First-principles data

crystal  method  remark  result
a-Hf0.6Ho0.4O1.8 on a gallium nitride substrate  r²SCAN  a learned potential made the glass  gate dielectric density 8.766 g/cc; electronic contribution to the insulator's dielectric constant 3.937
cubic gallium arsenide (110) covered by orthorhombic molybdenum trioxide (100)  r²SCAN+rVV10 with HSE06 band edges  -  VBO (MoO3 − GaAs) -3.15 eV; CBO (MoO3 − GaAs) -1.26 eV